At the r2SCAN level, Sc4Ta2BC3 in P1 shows a mean interatomic distance between boron and its 6 nearest neighbouring atoms of 2.334 Å.